| Compound | Space group | Method | Elastic Debye temperature θ_D [K] |
|---|---|---|---|
| TaNiCu2 | P4mm | DFT (PBEsol) | 308.8 |
| InGd3O | P-4m2 | DFT (PBEsol) | 278.8 |
| RhRbTe2 | P-3m1 | DFT (PBEsol) | 213.9 |
| BiSr2SbO6 | C2/m | DFT (PBEsol) | 355.5 |
| ZnLu2La | P4mm | hybrid DFT (HSE06) | 198.4 |
| AgPt5 | Cmmm | DFT (PBEsol) | 265.9 |
| AgCu5Pt2La4 | Fmm2 | PET-OMat-S (machine-learned potential) | 165.1 |
| CrTi2Mg | P4/mmm | N12 | 246.7 |
| Al3AgAs2Se2 | P-4m2 | DFT (r2SCAN) | 292.3 |
| AlGaSTe2 | Cc | PET-OMat-S (machine-learned potential) | 203.1 |
| PdIr2Zr | P4/mmm | DFT (PBEsol) | 398.9 |
| K2CdSnBr6 | R3 | DFT (r2SCAN) | 139.3 |
| HfKF5 | Immm | BLYP+U | 223.6 |
| ordered Sn0.25Si0.75O2 | P2/m | DFT (PBEsol) | 891.3 |
| PdSrBaO2Se | I4/mmm | DFT (PBEsol) | 278.9 |
| ScAl2Si | I4/mmm | hybrid DFT (HSE06) | 627.1 |